Calculated properties

Task: estimate the r2SCAN with HSE06 band edges result for N at the S position (N_S) in Sr3B2S6 in C2/c, No. 15 (at (0.07, 0.2, 0.93), Wyckoff 8f, defect E_form minimized over allowed chemical potentials).
Answer: formation energy in the +1 charge state with the Fermi level at the valence band maximum 2.73 eV, formation energy in the 0 charge state with the Fermi level at the valence band maximum 3.62 eV and formation energy in the -1 charge state with the Fermi level at the valence band maximum 4.92 eV

Task: estimate the hybrid DFT (HSE06) result for an interstitial Cr atom (Cr_i) in 2H-WSe2 (remark: further charges may be stable).
Answer: transition level ε(+/2+) measured from the VBM 0.08 eV and transition level ε(+/2+) measured down from the CBM 1.44 eV

Q: What does hybrid DFT (HSE06) give for C16H12N2O5Pb in C2/c, No. 15?
A: The calculated monolayer band gap is 2.64 eV.

Q: What does hybrid DFT (HSE06) give for Ni on Mg's site in Mg3CdTe4 in P-43m?
A: The PL FWHM (300 K, hole capture, initial charge -1) is 0.25 eV.

Task: estimate the r2SCAN+U result for a random alloy of LaV0.125Y0.875O3 in Pnma.
Answer: average magnitude of the local V spin moment (atomic spheres) 1.54 μB

Task: estimate the DFT (r2SCAN) result for a random mixed crystal of WxCr1−xB (x = 0.25) in I4_1/amd, No. 141.
Answer: average W–B nearest-neighbor distance 2.28 Å and average Cr–B nearest-neighbor distance 2.22 Å

Task: estimate the r2SCAN with HSE06 band edges result for a Si interstitial (Si_i) in triclinic CaSi2O5.
Answer: transition level ε(0/+) measured from the VBM 4.33 eV, transition level ε(0/+) measured down from the CBM 2.61 eV, transition level ε(-/0) measured from the VBM 5.24 eV, transition level ε(-/0) measured down from the CBM 1.70 eV, transition level ε(2-/-) measured from the VBM 5.85 eV and transition level ε(2-/-) measured down from the CBM 1.09 eV

Task: estimate the r2SCAN with HSE06 band edges result for La at the Sr position (La_Sr) in SrBi6O4(PO4)4 in P-1, No. 2.
Answer: ZPL (h⁺ capture at q = 0) 3.99 eV, relaxation energy E_rel (hole capture, initial charge 0) 1.20 eV, average phonon energy ⟨ħω⟩ for hole trapping at a defect of charge 0 50 meV, S (Huang–Rhys, lower bound) for h⁺ capture at q = 0 24.2, classical hole capture barrier from the configuration coordinate diagram (initial charge 0) 1.61 eV and emission maximum assuming radiative hole capture by a center of charge 0 2.79 eV

Q: What does hybrid DFT (HSE06) give for CaMo2O4(3 1 1) surface in Fd-3m, No. 227 (outermost layer O (out of 3 O), subsurface Mo, from the bulk band edges)?
A: The E_vac − E_VBM is 4.32 eV.

Q: What does r2SCAN with HSE06 band edges give for Zr at the Y position (Zr_Y) in Y3CuGeS7 in P6_3, No. 173 (at the allowed chemical potentials that minimize its formation energy)?
A: The ΔHf (EF = E_VBM + Eg/2) is 0.76 eV.

Task: estimate the DFT (r2SCAN) result for pentlandite-type Co8PdS8.
Answer: dNN(Co–S) 2.13 Å and dNN(Pd–S) 2.48 Å

Task: estimate the DFT (r2SCAN) result for Sr2Ir4InSb3(1 0 1) surface in P-4m2, No. 115 (outermost layer a half layer of Sr, subsurface IrSb and, on the other side, outermost layer a half layer of Sr, subsurface IrIn).
Answer: averaged surface energy E_surf 0.94 J/m2 and tensile surface stress averaged over both faces and all in-plane directions 1.9 N/m